Computed values

Crystal & Space group & Case & Theory & Remark & Result \\
\hline
wurtzite GaN & P6₃mc, No. 186 & Be–H defect pair (Be_Ga–Hᵢ), charge 0, atom: Be with 3 N at 1.70 Å, part of the defect & PBEsol ΔSCF on r2SCAN geometries & such values missed their lab check, which had only other elements & Be 1s core-level binding energy shift relative to substitutional Be on the Ga site in charge state -1 0.76 eV \\
α-AlF₃(011̄2) (CN = 5 site) & - & ligand transfer F* + Si(CH3)3(NMe2) → NMe2* + SiF(CH3)3, which hands NMe2 to a top Al atom (originally bonded to 5 F), cell area 1.92 nm² & ωB97M-V//r2SCAN+rVV10 & not checked against measurements & adsorption energy E_ads prior to reaction, with negative values for exothermic adsorption -1.56 eV; energy of reaction from the isolated reactants to the adsorbed products, without desorption -0.65 eV; reaction energy from the separated reactants to the separated products, in the surface's lowest form found 0.07 eV \\
NiCl2(10-14) with one added NiCl2 unit & - & reaction Ni(en)* + 2 Cl* → NiCl2(en)(g) (en = ethylenediamine) at the added Ni atom (originally bonded to 4 Cl), 1.44 nm² cell & ωB97M-V//r2SCAN+rVV10 & not checked against measurements & E_des(etch product) 2.09 eV \\
splitting of Sn(OH)-OSnOH (SnO model cluster) at the Sn–O bond by H₂O₂ (its O–O bond remaining unbroken) under aqueous conditions & - & extra explicit waters: 3, etchant: 1 M, path: new group binds to the metal first & ωB97M-V/SMD//B3LYP-D4 & this method missed its lab check; in ωB97M-V/SMD it lies below a neighboring minimum, so is no barrier from that side; includes the metal's uptake of water; the metal may hold too few waters; forms with a further bridge, which can be much lower, were left out & G(TS2) − G(separated reactants) for the Sn–O bond-forming and H-transfer step at 25 °C -71.2 kJ/mol \\